Computed values

With DFT-r2SCAN, we obtain for the neutral As vacancy in ordered Ga0.25Al0.75As (space group I-42m) (32 atoms per supercell) (remark: doubtful) a net spin magnetic moment per cell of 0.999 μB and a largest on-site spin moment of 0.147 μB.